First-principles data

Calculations on the (10-14) surface of Bi5Ga3Cl12 (space group R-3c, no. 167) (Cl-terminated, with Ga, Cl, Cl, BiCl, Cl, Cl and Bi beneath) with r2SCAN+rVV10 yield a surface energy γ of 0.21 J m⁻².
With r²SCAN, we obtain for the (10-11) surface of CaCu5-type LaCo5 (terminated by a half layer of Co, with Co and LaCo2 beneath) a surface energy γ of 1.74 J m⁻².
With r²SCAN, we obtain for the (100) surface of sulvanite Cu3VS4 (terminated by a half layer of Cu, with 2 S beneath) a surface energy γ of 0.57 J m⁻².
Calculations on the (103) surface of CuAg5 (space group P4/mmm, no. 123) (CuAg5-terminated, with CuAg5 beneath) with r²SCAN yield a surface energy γ of 0.98 J m⁻².
With r²SCAN, we obtain for the (001) surface of calcium peroxide (CaO2) (space group I4/mmm, no. 139) (O-terminated, with Ca beneath) a surface energy γ of 0.21 J m⁻².
With r²SCAN, we obtain for the (001) surface of La2AgSn2 (space group C2/m) (ending in Sn over Ag) a surface energy γ of 0.83 J m⁻².
Calculations on the (001) surface of Sr2In3Bi3 (space group Pmmm, no. 47) (terminated by a half layer of InBi, with In beneath) with r2SCAN+rVV10 yield a surface energy γ of 0.72 J m⁻².
Calculations on the (110) surface of Ho2Ni2In (space group Cmmm, no. 65) (Ho-terminated, with Ni beneath) with r²SCAN yield a surface energy γ of 1.52 J m⁻².
With r²SCAN, we obtain for the (100) surface of SrCu2(SeO3)2Cl2 (space group P2_1, no. 4) (O-terminated, with SrSeCl beneath) a surface energy γ of 0.45 J m⁻².
With r2SCAN+rVV10, we obtain for the (001) surface of GaAlSb2 (space group P-4m2, no. 115) (terminated by a half layer of Ga, with Sb beneath) a surface energy γ of 0.84 J m⁻².
Calculations on the (31-1) surface of Cu2Mn3O8 (space group C2/m, no. 12) (O-terminated, with MnO2 beneath) with r2SCAN+U yield a surface energy γ of 1.01 J m⁻².
Calculations on the (010) surface of sodium aurate (NaAuO2) (space group Cmcm, no. 63) (Na-terminated, with 2 O beneath) with r²SCAN yield a surface energy γ of 0.53 J m⁻².
Calculations on the (100) surface of orthorhombic bismuth chromite (terminated by 2 O, with Bi beneath) with r2SCAN+U yield a surface energy γ of 1.18 J m⁻².
Calculations on the (010) surface of C4H16I4N2O2Pb (space group P2_1/c, no. 14) (H-terminated, with HI beneath) with r2SCAN+rVV10 yield a surface energy γ of 0.23 J m⁻².
Calculations on the (001) surface of MgIr2O6 (space group P4_2/mnm, no. 136) (terminated by a half layer of MgO2, with IrO2 beneath) with r²SCAN yield a surface energy γ of 1.95 J m⁻².
Calculations on the (10-10) surface of Ta7Nb2 (space group P-3m1, no. 164) (Ta2Nb-terminated, with 3 Ta beneath) with r²SCAN yield a surface energy γ of 2.80 J m⁻².
Calculations on the (001) surface of C4H14CdCl4N2 (space group P2_1/c, no. 14) (terminated by H (out of HCl), with Cl (out of HCl) and H beneath) with r2SCAN+rVV10 yield a surface energy γ of 0.23 J m⁻².
Calculations on the (100) surface of chromium pentafluoride (CrF5) (space group Pbcm, no. 57) (F-terminated, with 2 F beneath) with r2SCAN+U+rVV10 yield a surface energy γ of 0.12 J m⁻².
Calculations on the (110) surface of tetragonal Ruddlesden-Popper Sr3Hf2O7 (terminated by a half layer of O, with Sr3Hf2O3 beneath) with r²SCAN yield a surface energy γ of 1.12 J m⁻².
Calculations on the (010) surface of Mg8ZnGa2 (space group C2/m, no. 12) (Mg8ZnGa2-terminated, with Mg8ZnGa2 beneath) with r²SCAN yield a surface energy γ of 0.78 J m⁻².
With r²SCAN, we obtain for the (001) surface of Zr3IrS (space group Cmcm) (ending in half a plane of S over Zr) a surface energy γ of 1.66 J m⁻².
Calculations on the (110) surface of Ti2Ge3Si (space group C222_1, no. 20) (terminated by a half layer of Ge, with a half layer of Ge and 2 Ti beneath) with r²SCAN yield a surface energy γ of 1.56 J m⁻².
With r²SCAN, we obtain for the (101) surface of Ruddlesden-Popper Ba2ZrO4 (space group I4/mmm) (ending in half a plane of O over Ba) a surface energy γ of 0.98 J m⁻².
Calculations on the (100) surface of V2W2Mo3 (space group C2/m, no. 12) (V-terminated, with Mo beneath) with r²SCAN yield a surface energy γ of 3.44 J m⁻².